Calculated properties

| crystal | space group | system | method | remark | result |
|---|---|---|---|---|---|
| GaInZnO₄ | #160 | As on the In site, ordered model, neutral, 1e20 defects/cm³ | r2SCAN + T-matrix and Boltzmann transport | this method missed its lab check; the real, disordered material conducts heat much less well | mean phonon-defect scattering rate from the force-constant change alone (0.5 THz) 0.016 ns⁻¹; mean phonon-defect scattering rate from the force-constant change alone (1 THz) 0.23 ns⁻¹; mean phonon-defect scattering rate from the force-constant change alone (1.5 THz) 1.5 ns⁻¹; mean phonon-defect scattering rate from the force-constant change alone (2 THz) 6.0 ns⁻¹; mean phonon-defect scattering rate from the force-constant change alone (3 THz) 60 ns⁻¹; mean phonon-defect scattering rate from the force-constant change alone (4 THz) 68 ns⁻¹ |
| MgO | #225 | Cu interstitial, charge +1, no free-carrier scattering, 1e20 defects/cm³ | r2SCAN + T-matrix and Boltzmann transport | this method missed its lab check on dopants that give free carriers; the defect's scattering is probably a little low; rough, as an atom is too loosely held to be harmonic | mean phonon-defect scattering rate from the force-constant change alone (2 THz) 1200 ns⁻¹; mean phonon-defect scattering rate from the force-constant change alone (3 THz) 570 ns⁻¹; mean phonon-defect scattering rate from the force-constant change alone (4 THz) 310 ns⁻¹; mean phonon-defect scattering rate from the force-constant change alone (6 THz) 320 ns⁻¹; mean phonon-defect scattering rate from the force-constant change alone (8 THz) 180 ns⁻¹; mean phonon-defect scattering rate from the force-constant change alone (12 THz) 290 ns⁻¹ |